Zr6N7Br (R3), middle pair | rVV10 (remark: doubtful: it includes the strain energy of another functional's geometry) | pair association energy (negative favors association) -3.743 eV